Calculated properties

compound	space group	case	theory	result
CsSnI3	Pnma	-	r2SCAN	net spin moment 0.00 μB/atom
Mg3Rh5B2	P4/mbm	-	r2SCAN	volume 13.0 Å^3/atom
CuZn3InS5	P1	-	TASK	calculated difference between the minimum direct gap and the fundamental gap with the TASK functional 0.00 eV
SrPdCd4	Pmma	(001) surface	r2SCAN	E_surf 0.74 J m⁻²